{"compound": "GdPtSb", "space_group": "F-43m", "method": "r²SCAN", "ΔH_f [eV atom⁻¹]": -1.30}